| Crystal | Symmetry | Method | Magnetization M [μB per atom] | observed |
|---|---|---|---|---|
| LiMnVO4 | Cmcm | r2SCAN+U | 0.00 | - |
| Co2MnAl | Fm-3m | r2SCAN meta-GGA | 1.03 | saturation moment per atom = 1.01 μB (L2_1 Heusler) |